{"compound": "B20 MnSi (001)", "system": "4.5-Å-thick slab", "method": "PBEsol", "surface energy [J/m²]": 2.42}